According to r²SCAN, Cd3NiCr8S16(100) surface (space group Cc) (remark: may be polar) has a specific surface energy of 0.92 J/m². At the r2SCAN+rVV10 level, Ag5BiSeS3 (space group P21) shows a crystal density of 7.42 g/cm3, an energy relative to competing phases of 20 meV atom⁻¹ and an atomisation energy per atom of 3.21 eV per atom. At the r2SCAN+rVV10 level, BiGeTe3 (space group P-31c) shows an E_form of -0.19 eV per atom. According to r²SCAN, W2C (space group Pbcn) has a V/N of 12.4 Å3/atom. At the r2SCAN+U level, Hg2Mn3O8 (space group C2/m) shows a net spin moment of 0.00 μB per atom. According to r2SCAN+rVV10, CaPb2SnTe2Se2 (space group P4/mmm) has a V/N of 30.5 Å3/atom. At the r²SCAN level, ZrTi3TaN5 (space group R3m) shows a B0 of 297 GPa. At the r²SCAN level, MgSi3 (space group P21/m) (no spin) shows a V/N of 19.7 Å3/atom. At the r2SCAN+U level, CuSiO3 (copper(II) metasilicate) (space group Pbcm) (remark: the magnetic order is undecided) shows a net spin moment of 0.00 μB per atom. According to r2SCAN+rVV10, Sb2F5 (space group Cmmm) has a net spin moment of 0.00 μB per atom. According to r²SCAN, AlBO3 (aluminium orthoborate) (space group Pna21) has a computed Eg (direct) of 7.53 eV. At the r2SCAN+rVV10 level, Cd2Zn5Fe2S10 (space group P21) shows a B0 of 52 GPa.